Simulation summary

## CsUCuSe3 (space group Cmcm), +1% biaxial strain in the (100) plane
hybrid DFT (HSE06) results
net magnetic moment: 0.33 μB per atom

## W2CoPt9 (space group P4/mmm)
DFT-PBEsol results
net magnetic moment: 0.11 μB per atom

## AgMn2Se4Sn (space group I-42m)
DFT (LDA) results
net magnetic moment: 0.00 μB per atom

## AgCo4Ru5 (space group P4/mmm), +2% uniaxial strain along [100]
DFT (r2SCAN) results
remark: doubtful
net magnetic moment: 0.95 μB per atom

## B3Fe2Ni (space group R32), on the lattice of Fe2RuB3
DFT (r2SCAN) results
net magnetic moment: 0.44 μB per atom

## FeNi4Pd4 (space group C2/m), +1% biaxial strain in the (100) plane
DFT-PBEsol results
net magnetic moment: 0.78 μB per atom

## AlCoMnRh (space group P-42m)
DFT (r2SCAN) results
net magnetic moment: 1.13 μB per atom

## O4V2Zn (space group R3m), spins alternating (11-20) planes
hybrid DFT (HSE06) results
net magnetic moment: 0.00 μB per atom

## AgFe2SbTe4 (space group Ama2)
DFT (LDA) results
remark: not the ground state
net magnetic moment: 0.82 μB per atom

## Co7Mn (space group P-6m2)
TM results
net magnetic moment: 1.45 μB per atom

## Mn3MoPd12 (space group P4/mmm)
DFT-PBEsol results
net magnetic moment: 0.85 μB per atom

## Al2La3O9Ti (space group P-3m1), +3% biaxial strain in the (11-20) plane
hybrid DFT (HSE06) results
net magnetic moment: 0.07 μB per atom